Relaxed structures from a DFT study of O on As's site at the perfect screw dislocation in GaAs (F-43m)

They can include metastable forms and reference structures, such as a clean host or a free molecule. Learned potentials proposed many of the starting structures, and made any amorphous part.

The defect in the dipole's cell (As287Ga288O, charge +1), relaxed in r2SCAN:
576
Lattice="21.2493 -19.6576 2.0034 20.655 19.6576 -2.0062 0 0 16.0337" pbc="T T T"
Ga 30.102 10.234 -0.971
As 27.772 9.468 -0.755
Ga 13.844 6.884 -0.675
As 13.85 9.339 -0.744
As 25.461 6.181 -0.562
Ga 16.163 10.178 -0.595
Ga 23.124 10.264 -0.567
As 16.16 12.634 -0.559
Ga 25.427 13.568 -0.594
As 18.511 6.119 -0.503
Ga 20.821 6.964 -0.486
As 20.811 9.421 -0.528
As 23.114 12.723 -0.506
Ga 18.468 13.48 -0.472
Ga 18.541 3.666 -0.36
As 18.443 15.936 -0.325
Ga 20.74 16.795 -0.297
Ga 40.733 0.417 0.023
As 20.66 19.248 -0.033
Ga 5.787 0.488 0.111
Ga 29.997 0.557 0.302
As 25.709 -3.64 0.388
Ga 14.12 -2.958 0.38
As 5.686 2.928 0.388
Ga 35.971 3.6 0.431
Ga 28.03 -2.801 0.474
As 33.665 2.729 0.603
Ga 8.005 3.694 0.621
As 11.851 -3.883 0.693
As 8.012 6.161 0.738
As 30.417 -6.943 0.84
Ga 11.807 -6.298 0.773
Ga 31.276 6.955 0.907
As 10.345 9.4 0.989
As 31.283 9.412 0.986
As 9.456 -6.968 1.119
Ga 10.336 6.938 1.067
Ga 32.727 -6.144 1.202
As 28.932 6.255 1.217
Ga 12.677 10.172 1.214
As 32.704 -3.661 1.295
As 12.727 2.781 1.331
Ga 28.945 3.833 1.295
Ga 26.613 10.286 1.293
As 15.02 6.085 1.376
Ga 24.3 7 1.45
As 17.327 9.376 1.428
As 24.295 9.457 1.422
As 26.613 12.75 1.363
Ga 14.989 13.45 1.431
Ga 7.038 -2.763 1.527
Ga 15.034 3.625 1.52
As 21.989 6.154 1.526
Ga 17.334 6.919 1.477
Ga 19.64 10.219 1.477
As 19.628 12.676 1.527
Ga 21.936 13.522 1.522
As 4.735 -3.627 1.582
Ga 35.037 -2.924 1.585
As 26.658 2.905 1.58
As 10.71 -0.568 1.659
As 19.711 2.844 1.681
Ga 22.011 3.697 1.667
As 21.898 15.978 1.679
As 34.89 -0.48 1.905
Ga 12.945 0.365 1.917
Ga 26.604 0.437 1.9
As 17.506 -0.468 2.021
As 24.337 -0.402 1.983
Ga 19.795 0.396 1.969
Ga 37.216 0.377 2.007
Ga 2.27 0.484 1.985
As 6.954 -0.327 2.095
Ga 19.965 -9.602 2.202
As 20.002 -16.783 2.291
Ga 22.277 -15.866 2.261
As 22.195 -3.705 2.283
Ga 17.571 -2.921 2.272
Ga 24.497 -2.84 2.329
As 22.23 -13.365 2.38
As 19.956 -7.101 2.362
As 15.268 -3.759 2.401
As 37.164 2.816 2.387
Ga 4.525 3.741 2.403
Ga 17.581 -12.761 2.495
Ga 24.588 -12.673 2.505
As 17.619 -10.312 2.502
Ga 15.276 -6.211 2.533
Ga 22.224 -6.154 2.467
As 15.278 -13.596 2.595
As 24.648 -10.21 2.599
As 26.935 -6.89 2.616
As 29.277 -3.619 2.614
Ga 10.609 -2.914 2.612
Ga 26.977 -9.338 2.698
As 9.174 3.014 2.724
Ga 32.472 3.636 2.743
Ga 12.953 -9.477 2.766
As 12.966 -7.029 2.774
Ga 29.27 -6.085 2.79
As 32.466 6.102 2.837
Ga 30.027 0.608 2.908
Ga 30.108 10.251 3.043
Ga 9.073 0.608 3.068
As 11.524 6.106 3.139
As 33.927 -7.034 3.202
Ga 8.286 -6.096 3.189
Ga 11.525 3.637 3.231
As 30.124 3.011 3.252
Ga 13.845 6.912 3.338
Ga 27.775 7.013 3.277
As 13.836 9.374 3.271
As 27.78 9.47 3.271
As 8.312 -3.625 3.362
Ga 31.576 -2.908 3.362
As 25.462 6.188 3.449
Ga 16.157 10.188 3.415
Ga 23.122 10.257 3.442
Ga 25.423 13.563 3.407
As 18.504 6.108 3.505
Ga 20.815 6.956 3.52
As 20.809 9.413 3.479
As 16.148 12.645 3.45
As 23.113 12.715 3.499
Ga 18.459 13.485 3.539
As 36.225 -3.754 3.57
Ga 3.537 -2.809 3.641
As 16.22 2.799 3.585
Ga 18.529 3.651 3.65
Ga 25.484 3.733 3.567
Ga 38.524 -2.903 3.697
As 23.182 2.884 3.69
As 18.427 15.941 3.688
Ga 20.726 16.797 3.718
As 38.454 -0.452 3.948
As 27.91 -0.332 3.881
As 3.374 -0.361 3.975
As 20.96 -0.436 3.996
Ga 16.267 0.358 3.964
Ga 23.235 0.435 3.969
Ga 40.745 0.408 4.001
As 20.633 19.247 3.994
As 13.937 -0.488 4.068
Ga 5.648 0.449 4.073
Ga 33.9 0.37 4.056
As 23.454 -16.707 4.253
Ga 18.817 -15.991 4.33
As 18.755 -3.788 4.265
Ga 21.036 -2.885 4.259
As 31.666 -0.565 4.315
As 21.097 -10.243 4.366
Ga 18.786 -6.261 4.396
As 25.695 -3.635 4.393
Ga 14.077 -2.932 4.387
Ga 28 -2.764 4.449
As 5.7 2.918 4.392
As 18.794 -13.536 4.467
As 25.75 -13.462 4.526
Ga 21.11 -12.689 4.458
Ga 23.398 -9.383 4.541
As 16.459 -7.035 4.515
As 23.421 -6.935 4.479
Ga 35.979 3.632 4.456
Ga 14.132 -12.766 4.646
Ga 16.477 -9.481 4.551
Ga 25.738 -6.088 4.571
As 33.677 2.785 4.643
Ga 28.073 -12.655 4.698
As 14.159 -10.315 4.701
As 28.093 -10.202 4.727
As 11.743 -3.663 4.679
Ga 7.992 3.835 4.68
Ga 11.758 -6.147 4.774
As 7.982 6.257 4.759
Ga 30.422 -9.419 4.945
As 30.422 -6.965 4.858
Ga 31.276 6.94 4.907
As 10.343 9.411 5.002
As 31.295 9.401 4.982
As 9.45 -6.943 5.137
Ga 10.333 6.952 5.072
Ga 32.776 -6.296 5.202
As 28.957 6.165 5.238
As 32.81 -3.881 5.281
Ga 12.672 10.181 5.257
Ga 26.602 10.296 5.299
As 12.719 2.73 5.37
Ga 28.953 3.699 5.353
As 15.014 6.064 5.381
As 17.325 9.371 5.431
As 24.291 9.452 5.431
As 26.598 12.75 5.373
Ga 7.056 -2.803 5.501
Ga 15.031 3.597 5.537
As 21.984 6.154 5.533
Ga 17.328 6.911 5.485
Ga 24.293 6.994 5.46
Ga 19.639 10.216 5.483
As 19.632 12.675 5.531
Ga 14.987 13.446 5.454
Ga 21.942 13.524 5.528
As 4.738 -3.636 5.58
Ga 35.079 -2.955 5.592
As 26.638 2.924 5.589
Ga 9.036 0.557 5.674
As 19.71 2.841 5.685
Ga 22.011 3.7 5.67
As 21.91 15.982 5.681
As 35.139 -0.505 5.934
Ga 19.779 0.39 5.944
Ga 26.741 0.486 5.863
As 17.506 -0.495 5.96
As 6.824 -0.381 6.025
As 24.437 -0.38 5.988
Ga 37.38 0.377 6.018
Ga 2.271 0.451 6.047
Ga 12.85 0.324 6.131
Ga 17.575 -2.951 6.25
As 20.001 -16.803 6.295
Ga 22.299 -15.947 6.304
As 22.212 -3.683 6.302
Ga 24.514 -2.82 6.343
Ga 19.938 -9.443 6.445
As 19.938 -6.995 6.443
As 15.267 -3.773 6.378
As 37.191 2.811 6.388
Ga 4.523 3.734 6.39
As 22.275 -13.494 6.451
Ga 17.624 -12.741 6.5
Ga 24.587 -12.66 6.529
As 17.631 -10.285 6.545
Ga 15.283 -6.224 6.528
Ga 22.242 -6.134 6.461
As 15.311 -13.569 6.611
As 24.577 -10.206 6.551
As 26.904 -6.925 6.611
As 29.227 -3.651 6.59
Ga 12.971 -9.485 6.728
Ga 26.9 -9.379 6.686
As 12.965 -7.032 6.717
As 9.164 2.871 6.655
Ga 29.227 -6.107 6.784
Ga 10.609 -3.015 6.826
Ga 32.43 3.643 6.785
As 31.648 -0.59 6.907
As 32.456 6.107 6.85
Ga 30.112 10.235 7.045
As 10.694 -0.589 7.083
As 11.504 6.099 7.141
Ga 8.268 -6.103 7.21
Ga 31.567 -3.015 7.165
Ga 11.477 3.636 7.206
Ga 27.767 7.024 7.25
As 33.919 -7.024 7.272
As 30.121 2.873 7.336
Ga 13.84 6.882 7.342
As 13.847 9.337 7.274
As 27.779 9.471 7.261
As 8.27 -3.646 7.401
Ga 16.161 10.176 7.423
Ga 23.123 10.263 7.45
Ga 25.428 13.565 7.423
As 18.511 6.116 7.513
As 25.462 6.183 7.454
Ga 20.82 6.962 7.531
As 20.811 9.419 7.489
As 16.159 12.633 7.458
As 23.114 12.722 7.51
Ga 18.467 13.478 7.546
As 36.217 -3.759 7.607
As 16.247 2.792 7.598
Ga 25.479 3.728 7.603
Ga 38.515 -2.907 7.721
Ga 3.555 -2.81 7.652
As 23.174 2.887 7.695
Ga 18.541 3.662 7.656
As 18.442 15.933 7.693
Ga 20.74 16.791 7.722
Ga 33.803 0.327 7.857
Ga 23.227 0.437 7.942
As 38.449 -0.459 8.019
As 3.474 -0.361 8.009
As 20.933 -0.425 7.991
As 27.784 -0.388 7.966
Ga 16.437 0.349 7.965
Ga 40.728 0.406 8.042
As 20.659 19.244 7.988
As 14.188 -0.515 8.054
Ga 5.782 0.489 8.13
As 23.464 -16.755 8.296
Ga 18.832 -15.989 8.337
As 18.731 -3.741 8.296
Ga 21.025 -2.872 8.265
Ga 29.993 0.558 8.315
Ga 18.754 -6.194 8.445
As 25.702 -3.654 8.404
Ga 14.128 -2.964 8.396
As 5.678 2.931 8.405
Ga 35.974 3.605 8.447
As 18.801 -13.538 8.481
As 25.756 -13.466 8.542
Ga 21.106 -12.689 8.464
As 21.096 -10.238 8.503
Ga 23.408 -9.402 8.544
As 16.444 -7.022 8.536
As 23.414 -6.949 8.484
Ga 28.017 -2.807 8.489
Ga 16.456 -9.475 8.57
Ga 25.727 -6.105 8.573
As 33.668 2.732 8.619
Ga 7.997 3.697 8.639
Ga 14.128 -12.75 8.653
Ga 28.066 -12.63 8.746
As 14.133 -10.287 8.719
As 28.067 -10.18 8.735
As 11.857 -3.885 8.709
Ga 11.817 -6.3 8.789
As 8 6.164 8.755
As 30.407 -6.946 8.857
Ga 31.279 6.956 8.92
Ga 30.406 -9.409 8.951
As 10.336 9.399 9.001
As 31.298 9.414 9
As 9.464 -6.967 9.136
Ga 10.326 6.937 9.083
Ga 32.718 -6.147 9.218
As 28.935 6.257 9.232
Ga 12.671 10.172 9.229
As 32.7 -3.662 9.312
As 12.727 2.778 9.346
Ga 28.947 3.835 9.311
Ga 26.614 10.284 9.308
As 15.02 6.08 9.39
As 17.328 9.374 9.444
As 24.295 9.456 9.437
As 26.615 12.747 9.379
Ga 14.988 13.451 9.447
Ga 7.039 -2.763 9.543
Ga 15.035 3.619 9.533
As 21.989 6.153 9.543
Ga 17.334 6.917 9.493
Ga 24.299 6.999 9.466
Ga 19.639 10.217 9.493
As 19.628 12.674 9.544
Ga 21.936 13.519 9.539
As 4.737 -3.63 9.6
Ga 35.034 -2.926 9.602
As 26.66 2.907 9.596
As 10.711 -0.57 9.675
As 19.71 2.842 9.699
Ga 22.011 3.697 9.684
As 21.899 15.974 9.698
As 34.888 -0.482 9.921
Ga 12.947 0.362 9.932
Ga 26.605 0.44 9.915
As 17.51 -0.482 10.044
As 24.338 -0.397 10
Ga 19.795 0.395 9.987
Ga 37.214 0.375 10.021
Ga 2.271 0.47 10.032
As 6.955 -0.327 10.111
As 20.001 -16.802 10.311
Ga 22.301 -15.946 10.325
As 22.198 -3.693 10.304
Ga 17.583 -2.94 10.302
Ga 24.498 -2.834 10.34
As 15.274 -3.761 10.422
As 37.162 2.815 10.403
Ga 4.522 3.736 10.428
As 22.273 -13.492 10.46
Ga 17.618 -12.753 10.511
Ga 24.584 -12.661 10.537
As 19.93 -7.003 10.466
Ga 22.232 -6.142 10.456
As 15.302 -13.588 10.607
As 17.621 -10.294 10.563
As 24.577 -10.203 10.569
Ga 19.928 -9.451 10.558
As 26.914 -6.903 10.621
Ga 15.288 -6.212 10.558
As 29.27 -3.627 10.628
Ga 10.611 -2.916 10.628
Ga 26.895 -9.355 10.698
As 9.175 3.014 10.738
Ga 12.977 -9.478 10.779
As 12.976 -7.03 10.793
Ga 29.248 -6.094 10.802
Ga 32.471 3.635 10.758
As 32.465 6.101 10.85
Ga 30.028 0.605 10.921
Ga 9.075 0.608 11.083
Ga 30.107 10.249 11.053
As 33.926 -7.033 11.216
Ga 8.288 -6.098 11.204
Ga 11.527 3.636 11.246
As 11.525 6.105 11.153
As 30.124 3.009 11.268
Ga 27.774 7.012 11.292
As 13.837 9.374 11.283
As 27.779 9.468 11.285
As 8.313 -3.626 11.377
Ga 31.569 -2.912 11.378
Ga 13.846 6.911 11.352
Ga 16.158 10.189 11.429
Ga 25.425 13.556 11.423
As 18.504 6.107 11.521
As 25.462 6.187 11.465
Ga 20.815 6.956 11.537
As 20.809 9.412 11.496
Ga 23.121 10.255 11.458
As 16.149 12.646 11.466
As 23.113 12.712 11.516
As 36.225 -3.751 11.586
As 16.22 2.799 11.599
Ga 25.484 3.732 11.583
Ga 18.46 13.487 11.555
Ga 38.526 -2.899 11.714
Ga 3.541 -2.822 11.663
As 23.182 2.884 11.707
Ga 18.529 3.651 11.666
As 18.428 15.944 11.704
Ga 20.727 16.798 11.734
As 27.91 -0.333 11.895
As 3.382 -0.378 12.006
As 20.958 -0.435 12.017
As 38.456 -0.445 11.965
Ga 16.266 0.359 11.979
Ga 23.234 0.435 11.986
Ga 40.748 0.413 12.019
As 20.634 19.251 12.011
As 13.937 -0.489 12.084
Ga 5.653 0.444 12.092
Ga 33.897 0.366 12.072
As 23.455 -16.725 12.33
Ga 18.815 -15.993 12.343
As 18.752 -3.784 12.332
Ga 21.033 -2.883 12.281
As 31.664 -0.569 12.331
As 25.694 -3.637 12.406
Ga 14.077 -2.933 12.405
As 5.708 2.913 12.411
As 18.793 -13.539 12.497
Ga 21.111 -12.695 12.473
Ga 23.388 -9.384 12.542
As 23.418 -6.937 12.485
Ga 18.786 -6.257 12.497
Ga 27.998 -2.766 12.462
Ga 35.971 3.623 12.471
As 25.745 -13.466 12.554
As 21.088 -10.251 12.635
Ga 16.472 -9.478 12.585
As 16.458 -7.032 12.556
Ga 25.735 -6.091 12.577
Ga 14.13 -12.766 12.652
Ga 28.067 -12.657 12.725
As 14.156 -10.315 12.737
As 28.08 -10.202 12.717
As 11.743 -3.664 12.695
As 33.67 2.779 12.661
Ga 7.999 3.832 12.698
Ga 11.757 -6.148 12.79
As 7.991 6.256 12.775
As 30.421 -6.966 12.868
Ga 31.271 6.937 12.921
Ga 30.413 -9.419 12.956
As 10.349 9.412 13.01
As 31.279 9.398 12.999
Ga 10.341 6.953 13.088
As 9.449 -6.945 13.152
Ga 32.776 -6.296 13.216
As 32.812 -3.88 13.296
As 28.953 6.16 13.254
Ga 12.678 10.183 13.27
Ga 26.601 10.294 13.315
As 12.721 2.73 13.385
Ga 28.951 3.694 13.369
As 15.015 6.066 13.395
As 17.326 9.373 13.447
As 24.29 9.451 13.448
As 26.597 12.747 13.391
Ga 7.059 -2.807 13.517
Ga 17.33 6.913 13.501
Ga 24.293 6.993 13.477
Ga 19.64 10.217 13.499
As 19.632 12.676 13.547
Ga 14.99 13.449 13.47
Ga 21.943 13.524 13.544
As 4.743 -3.646 13.599
Ga 35.082 -2.951 13.609
As 26.636 2.92 13.606
Ga 15.031 3.6 13.551
As 21.983 6.155 13.551
Ga 9.04 0.555 13.689
As 19.709 2.844 13.703
Ga 22.011 3.701 13.687
As 21.911 15.983 13.697
Ga 26.741 0.481 13.878
As 17.499 -0.475 13.983
As 35.143 -0.498 13.951
As 6.831 -0.385 14.042
As 24.435 -0.386 14.005
Ga 19.778 0.395 13.963
Ga 37.385 0.389 14.036
Ga 12.851 0.324 14.148
Ga 2.268 0.458 14.061
As 20 -16.79 14.314
As 22.206 -3.696 14.323
Ga 17.56 -2.923 14.279
Ga 22.276 -15.886 14.364
As 15.26 -3.768 14.4
Ga 24.51 -2.828 14.354
As 37.199 2.829 14.404
Ga 4.533 3.729 14.406
As 22.225 -13.385 14.537
Ga 17.582 -12.754 14.516
As 24.609 -10.222 14.533
As 19.961 -7.107 14.547
Ga 22.226 -6.152 14.452
As 15.282 -13.582 14.625
Ga 24.58 -12.684 14.563
As 17.601 -10.306 14.605
As 26.917 -6.918 14.62
Ga 15.272 -6.22 14.556
As 29.231 -3.649 14.605
Ga 12.948 -9.484 14.745
Ga 26.956 -9.369 14.703
As 12.955 -7.031 14.738
As 9.171 2.869 14.672
Ga 19.95 -9.609 14.791
Ga 29.242 -6.103 14.799
Ga 10.607 -3.016 14.842
Ga 32.426 3.639 14.802
As 31.648 -0.592 14.924
As 32.443 6.102 14.868
As 10.695 -0.59 15.1
Ga 8.265 -6.105 15.225
Ga 31.571 -3.016 15.182
Ga 11.482 3.636 15.223
As 11.51 6.099 15.157
As 33.923 -7.022 15.287
Ga 27.766 7.021 15.267
As 8.269 -3.648 15.418
As 30.118 2.87 15.354
As 36.221 -3.755 15.624
As 16.243 2.806 15.617
Ga 25.479 3.726 15.62
Ga 38.519 -2.9 15.737
Ga 3.556 -2.811 15.663
As 23.174 2.884 15.712
Ga 33.802 0.325 15.874
As 3.479 -0.36 16.015
As 20.933 -0.427 16.007
As 27.787 -0.386 15.983
As 38.453 -0.45 16.036
Ga 16.429 0.368 15.984
Ga 23.227 0.434 15.959
As 14.186 -0.509 16.072
As 23.466 -16.736 16.313
As 18.722 -3.732 16.309
Ga 21.019 -2.875 16.282
Ga 18.845 -15.968 16.353
As 18.775 -13.501 16.5
Ga 20.97 -12.389 16.489
O 20.621 -10.411 16.51
As 23.427 -6.889 16.503
Ga 18.753 -6.181 16.459
As 25.773 -13.47 16.56
Ga 16.401 -9.485 16.592
Ga 23.865 -9.24 16.575
As 16.44 -7.026 16.554
Ga 25.784 -6.081 16.595
Ga 14.11 -12.754 16.672
As 14.092 -10.292 16.74
Ga 28.085 -12.633 16.765
As 28.099 -10.181 16.753
Ga 30.435 -9.406 16.968
